Simulation summary

According to r2SCAN+rVV10 with HSE06 band edges, the BeTe (110)/CdTe (110) heterointerface has a ΔEv (BeTe relative to CdTe) of 0.186 eV and a ΔEc (BeTe relative to CdTe) of 1.28 eV.
At the r2SCAN+rVV10 with HSE06 band edges level, the InN (0001)A/V2O5 (001) heterointerface shows a ΔEv (InN relative to V2O5) of 1.04 eV and a ΔEc (InN relative to V2O5) of -1.11 eV.
According to r2SCAN with hybrid band edges, amorphous La0.6Zr0.4O1.24N0.31 on top of 4H-SiC (remark: a learned potential made the glass; this method failed a lab check: barrier for electrons) has a conduction-edge offset (La0.6Zr0.4O1.24N0.31 relative to 4H-SiC) of 0.271 eV.
At the r2SCAN+rVV10 level, a Ni (111)/CdF2 (111) stack (remark: this method failed a lab check: work of separation) shows an interfacial work of separation of 1.01 J m-2.
According to r2SCAN+rVV10, tetragonal La14P12Br3 in No. 87 has a volume of 28.7 Å^3/atom.
According to r2SCAN+rVV10, a cubic CdSe (110)/Bi2O2Se (103) stack has an interfacial work of separation of 0.636 J m-2, a shortest nearest-neighbor distance across the interface of 2.22 angstrom and an interface dipole potential of 0.696 eV.
At the DFT (r2SCAN) level, amorphous Al0.5Zr0.5O1.5N0.17 on top of GaN (remark: a learned potential made the glass) shows a gate dielectric density of 4.32 g cm⁻³ and an optical permittivity of the dielectric of 3.96.
According to DFT (r2SCAN), monoclinic LaY2BiTa2O12 in No. 13 has a volume of 13.1 Å^3/atom.
At the DFT (r2SCAN) level, orthorhombic YNi2Si2 in No. 57 shows a crystallographic density Dx of 6.09 g cm⁻³, a decomposition energy (negative if stable) of 215 meV/atom, an atomization energy per atom of 5.21 eV per atom and a N(EF) of 0.52 per eV per atom.
At the r2SCAN+rVV10 with HSE06 band edges level, the HfS2 (0001)/AlNbO4 (001) heterointerface shows a ΔEv (HfS2 relative to AlNbO4) of 1.40 eV and a ΔEc (HfS2 relative to AlNbO4) of -1.86 eV.
According to r2SCAN+rVV10 with HSE06 band edges, the NaCl (100)/YN (100) heterointerface has a ΔEv (NaCl relative to YN) of -3.56 eV and a ΔEc (NaCl relative to YN) of 2.06 eV.
According to dielectric-dependent PBE0, amorphous Ca2Sc2O5 on GaN (remark: a learned potential made the glass) has a calculated Eg,ins of 5.65 eV.
At the DFT (r2SCAN) level, orthorhombic Pd4P(010) surface in No. 65 shows a surface energy γ of 1.36 J m-2.
At the a dielectric-dependent hybrid+SOC level, the KSbO3/NaSbO3 heterojunction on a (001) SrTiO3 substrate (remark: this method failed a lab check: barrier for electrons) shows a ΔEc (NaSbO3 relative to KSbO3) of 1.64 eV.
According to r2SCAN+rVV10, a CaMoO4 (101)/CaWO4 (101) stack, coincidence cell 2 has an interfacial work of separation of 1.73 J m-2, a shortest nearest-neighbor distance across the interface of 2.43 angstrom and an interface dipole potential of -0.143 eV.
According to DD-r2SCANH with spin-orbit coupling, tetragonal Na3Zn2Al3S8 in No. 81 has a calculated VBM–CBM gap of 4.68 eV.